r2SCAN run on Co5GaAl4 (P4/mmm) finished: elastic constant C11 = 299 GPa, elastic constant C12 = 112 GPa, elastic constant C13 = 108 GPa, elastic constant C33 = 336 GPa, elastic constant C44 = 152 GPa, elastic constant C66 = 153 GPa
r2SCAN run on Fe6IrGa (R-3m) (remark: metallic, and in good metals electrons carry most of the heat) finished: K/G = 2.59, longitudinal wave velocity = 5.24 km s⁻¹, transverse elastic wave velocity v_t = 2.65 km s⁻¹, Debye velocity = 2.97 km s⁻¹, Debye temperature (Θ_D) = 380 K, theoretical minimum κ_L = 1.1 W/m-K
r2SCAN+rVV10 run on BiGaSe (#156) finished: interband ε_2 at 3 eV = 5.4, interband ε_2 at 5 eV = 11
r2SCAN+rVV10 run on C12H12CdO6 (C2/c) finished: elastic constant C46 = 2.1 GPa